First-principles data

At the r2SCAN+rVV10 level, Cs2Na2Mg4SbAs3 (I4mm) (remark: doubtful: it includes the strain energy of another functional's geometry) shows an energy of mixing from CsNaMg2Sb2 and CsNaMg2As2 in the P4mm structure of -5.886 meV/atom.